Computed values

Calculations on Sn₆SiO₈ in #186 with r2SCAN yield a density of 5.23 g/cm³, an energy above competing phases of 38 meV/atom and a cohesive energy of 4.78 eV/atom. Calculations on a (112̄6)-oriented surface of copper scandium selenide (Cu₃ScSe₃) in #148 with r2SCAN yield a surface energy of 0.39 J/m2. With r2SCAN, we obtain for Sr2AlO4 in I4/mmm (remark: with most of the surface rearranged) an elongation of the equilibrium shape of 1, a flatness of the equilibrium shape of 1.28, a share of the equilibrium shape on its main form of face of 35 %, a mean surface energy of the equilibrium shape of 0.88 J/m², a formation energy of a 5 nm particle of -2.821 eV per atom and a sphericity of the equilibrium shape of 0.91. Calculations on a (201̄)-oriented surface of yttrium palladium germanide (Y₃PdGe₃) in #12 with RPBE yield an adsorption energy of H by RPBE of -0.19 eV. With the study of a defect (r2SCAN, against HSE06's band edges), we obtain for Ru on Cu's site in CuNbO3 in C2/m a defect's formation energy in mid-gap, under the growth that favours it of 2.48 eV. With HSE06, we obtain for ZrGe₂O₆ in #162 a computed least direct gap of 5.54 eV. Calculations on a dilute Cu solute in ScTi4N6 in Cmcm with r2SCAN yield a heat of solution of Cu of 1.44 eV, a heat of solution of Cu at saturation of 1.44 eV, a change of volume by one atom of Cu of 0.6 Å³ and an excess of the heat at saturation over that from the element of 0.00 eV. With HSE06, we obtain for cubic BaTiO₃ in #221 a computed band gap of 3.24 eV. In experiments on it, the band gap is 3.41 eV (thermal gap from high-temperature equilibrium conductivity (above 600 C), conductivity minimum vs PO2). With r2SCAN+rVV10, we obtain for yttrium gold telluride (Y₅AuTe₄) in #87 a net magnetic moment of 0.00 μB/atom. With r2SCAN+rVV10, we obtain for Na3SbSe3 in P213 a shear modulus of 13 GPa and a Young's modulus of 33 GPa. Calculations on TaRuSb in F-43m with r2SCANh yield a volume of 19.2 Å³/atom. With G0W0 from r2SCAN, we obtain for BaSeO₃ in #11 a computed excess of the least direct gap over the band gap by G0W0, before the exciton of 0.00 eV. Calculations on the (011) MnP-type PdGe surface in #62 with r2SCAN yield a surface energy of 1.00 J/m2. With PBE0, we obtain for CdTi8Sn7F48 in Fm-3m a volume of 19.2 Å³/atom. With r2SCAN, we obtain for the (001) surface of Cu2TiS4 in Imma a surface energy of 0.41 J/m2. With r2SCAN, we obtain for palladium platinum antimonide (Pd₃Pt₂Sb) in #65 a density of 14.52 g/cm³, an energy above competing phases of 30 meV/atom, a cohesive energy of 4.61 eV/atom and a states at Fermi level of 0.63 per eV per atom. Calculations on strontium arsenide (Sr₂As) in #139 with r2SCAN+rVV10 yield a formation energy of -1.06 eV/atom. With r2SCAN, we obtain for a (111)-oriented surface of copper chromium selenide (CuCr₂Se₄) in #227 a work function of 4.83 eV. Calculations on Pd4S in P-421c with r2SCAN yield a volume of 14.9 Å³/atom. Calculations on K5CuSb2 in R-3m with r2SCAN yield a density of 2.92 g/cm³, an energy above competing phases of 0 meV/atom and a cohesive energy of 2.15 eV/atom. With HSE06, we obtain for praseodymium chromium niobium oxide (Pr₇CrNb₈O₃₂) in #5 (remark: 4f levels left out) a computed band gap of 4.07 eV. With r2SCAN+rVV10, we obtain for the (001) La₅SbTe₄ surface in #139 a work function of 2.75 eV. With r2SCAN, we obtain for platinum tin oxide (PtSnO₄) in #10 a formation energy of -1.22 eV/atom. Calculations on barium rhodium tantalum oxide (Ba₇RhTa₁₆O₄₈) in #162 with PBEsol yield a density of 7.26 g/cm³ and an energy above competing phases of 73 meV/atom.